DFT (PBEsol) gives RuNiSi<sub>4</sub> (R-3m, #166) a formation energy of -0.41 eV per atom.

r2SCAN meta-GGA predicts that ordered In<sub>0.5</sub>Ga<sub>0.5</sub>Te<sub>0.5</sub>Se<sub>0.5</sub> (P2/m, #10) (2 GPa) has a cell parameter a of 7.040 Å, a cell length b of 4.168 Å, a lattice parameter c of 10.12 Å, a ρ<sub>calc</sub> of 6.564 g/cc, an average nearest-neighbor distance of 2.861 Å and a shortest Se–neighbor distance in the first coordination shell of 2.835 Å.

DFT (PBEsol) gives LaYLu<sub>2</sub>O<sub>6</sub> (R32, #155) a formation energy of -3.61 eV per atom.

SevenNet-l3i5 (machine-learned potential) gives ordered Ba<sub>0.5</sub>Ca<sub>0.5</sub>SnO<sub>3</sub> (P4/mmm, #123) a B<sub>0</sub> of 143 GPa.

PBE+D3(BJ) predicts that W2S3Se (P3m1) (-2.4% biaxial strain in the (0001) plane) has a mean atomic volume of 17.3 Å³ per atom.

DFT (PBE) gives TiSiC<sub>2</sub> (P6<sub>3</sub>mc, #186) a formation energy of -0.13 eV per atom.

EAM (force field) predicts that Co<sub>3</sub>Ag (Imm2, #44) (shear strain of +4.5% between the [001] and [010] directions) has a strain energy E<sub>s</sub> of 0.701 meV per atom and a shear stress component of 0.391 GPa.

DFT (PBE) predicts that ScHf<sub>3</sub> (P6<sub>3</sub>/mmc, #194) (+1.6% [0001] uniaxial strain, lateral dimensions fixed) has a density of electronic states g(E) within roughly 0.2 eV on either side of the Fermi level of 0.768 states/eV per atom, a strain energy E<sub>s</sub> of 3.168 meV per atom and an applied uniaxial stress (σ > 0 for tension) of 2.707 GPa.

MACE-MPA-0 (machine-learned potential) predicts that LuBi<sub>2</sub>O<sub>4</sub>Cl (P4/mmm, #123) has an elastic tensor component C<sub>44</sub> of 14.18 GPa, a polycrystalline Poisson's ratio ν (Hill average) of 0.304, an isotropic aggregate V<sub>P</sub> of 3.590 km/s, a v<sub>t</sub> (polycrystal) of 1.905 km/s and an elastic-constant Debye temperature T<sub>D</sub> of 247.2 K.

PBE+D3(BJ) predicts that gallium(II) sulfide (R3m, #160) has an effective mass of electrons of 0.43 mₑ.

PET-OMat-S (machine-learned potential) predicts that TiNbC<sub>2</sub> (P6<sub>3</sub>mc, #186) has a formation energy of -0.25 eV per atom.

DFT (PBEsol) predicts that NiAs-type PtSn (P6<sub>3</sub>/mmc, #194) has a ρ<sub>calc</sub> of 13.00 g/cc, an average nearest-neighbor distance of 2.732 Å, a cell parameter a of 4.125 Å and a ⟨d⟩ from the Pt site to its 8 NNs of 2.737 Å. Measurements on PtSn (P63/mmc) find a density of 13.18 g/cm³ (niggliite, nickeline group) and a = 4.103, c = 5.428 Å (NiAs type).

DFT (PBE) gives Ti<sub>3</sub>VC<sub>2</sub>N<sub>2</sub> (R-3m, #166) (+1.6% [0001] uniaxial strain, lateral dimensions fixed) an average nearest-neighbor distance of 2.123 Å, a shortest C–neighbor distance in the first coordination shell of 2.110 Å and a first-shell C bond distance (max.) of 2.129 Å.

GW (G0W0@PBE) gives ordered Ga<sub>0.5</sub>Al<sub>0.5</sub>N (P3m1, #156) (+0.5% equibiaxial strain in (0001)) a theoretical E<sub>g</sub> of 4.11 eV.

PBE+D4 gives corundum-type gallium oxide (remark: doubtful: it includes the strain energy of another functional's geometry) a ΔE relative to C2/m of 8.93 meV per atom.

DFT (PBE) predicts that HfO2 (Pca21) (-3.6% biaxial strain in the (001) plane, other dimensions held) has an average nearest-neighbor distance of 2.036 Å, a shortest Hf–neighbor distance in the first coordination shell of 2.006 Å and a first-shell Hf bond distance (max.) of 2.182 Å.

DFT (PBE) predicts that Sn<sub>2</sub>CdTe<sub>3</sub> (P-3m1, #164) has a formation energy of -0.28 eV per atom.

DFT (PBEsol) gives In2GaP3 (Imm2) a first-shell In bond distance (max.) of 2.542 Å.

PET-OMat-S (machine-learned potential) gives chalcopyrite beryllium silicon nitride a ΔE relative to P-6m2 of -1112 meV per atom.

DFT (PBE) predicts that NaTi<sub>2</sub>O<sub>3</sub> (P-3m1, #164) (-3.6% strain applied along the [11-20] axis) has a cell parameter a of 3.063 Å, a lattice parameter c of 7.863 Å, a ρ<sub>calc</sub> of 4.450 g/cc, an average nearest-neighbor distance of 2.129 Å, a shortest Ti–neighbor distance in the first coordination shell of 2.077 Å and a first-shell Ti bond distance (max.) of 2.117 Å.

HSE06 hybrid DFT gives MgSnSiO<sub>5</sub> (Amm2, #38) (+0.8% strain applied along the [001] axis) a theoretical smallest valence-to-conduction band gap at the same k-point of 4.320 eV.

DFT (PBE) gives ordered ZnS<sub>0.25</sub>Se<sub>0.5</sub>Te<sub>0.25</sub> (Pmm2, #25) an effective mass of electrons of 0.11 mₑ.

r2SCAN meta-GGA gives ordered Si<sub>0.5</sub>Sn<sub>0.5</sub> (P6<sub>3</sub>mc, #186) (2 GPa) a theoretical smallest valence-to-conduction band gap at the same k-point of 0.522 eV.

optB88-vdW predicts that CuPt-type In<sub>0.5</sub>Ga<sub>0.5</sub>P has a theoretical E<sub>g</sub> of 0.38 eV. In experiments on it, the band gap is 1.8 eV (CuPt-ordered, 298 K, approximate, spontaneously ordered sample).